Simulation summary

Task: estimate the HSE06 hybrid DFT result for nitrogen on the oxygen site near the interface of a-Al2O3 on a-InGaZnO4 (2.6 Å from interface 2 in a-Al2O3, coordinated by 2 Al) (remark: one site in one model; its depth differs with its charge; this method missed its lab check).
Answer: isotropic N-14 hyperfine coupling constant of the atom with the largest spin density, charge state +3 34.1 MHz

Q: What does HISS give for the fluorine interstitial paired with substitutional calcium on the hafnium site in monoclinic hafnium(IV) oxide (No. 14) (net spin moment: 1 μB for charge -2, 0 μB for charge -3, metastable defect configuration for charge -2) (remark: one charge is never the lowest (negative U); the host also self-traps holes; such barriers missed their lab check, and real ones can be far lower)?
A: The ΔE_b for h⁺ capture (Marcus), initial charge state -3 is 0.06 eV.

Task: estimate the ωB97M-V//ωB97X-D3(BJ) result for the gas-phase dissociative ionization e⁻ + Mo(vtms)(CO)4 → Mo(vtms)(CO)3 + CO⁺ + 2 e⁻ (vtms: vinyltrimethylsilane) (remark: not checked against measurements; a structure keeps a stray imaginary mode).
Answer: thermochemical threshold at 0 K 15.36 eV

Task: estimate the LC-ωPBE-D3(BJ)/SMD//B3LYP-D4 with no outer waters result for the aqueous conversion of [Cd(C3H4N2)2(H2O)4]²⁺ (octahedral, singlet, ligand bound by 2 ring N, protonated at ring N ×2) to [Cd(C3H4N2)2(H2O)3]²⁺ (trigonal bipyramidal, singlet, ligand bound by 2 ring N, protonated at ring N ×2) (balanced by liquid water; ligand, in any protonation state: imidazole) (remark: not checked against measurements).
Answer: standard Gibbs energy difference (products − reactants) at 25 °C 0.8 kJ/mol